First-principles data

formula; system; functional; remark; disproportionation energy U_eff for 2 D^q → D^(q+1) + D^(q−1), q = 0 [eV]
C_2O≡Si• center near the SiO2/3C-SiC(001) interface; 0.7 Å into the 3C-SiC from interface 1; r²SCAN; "one site in one model; the same calculation in HSE06 failed its lab check"; 1.52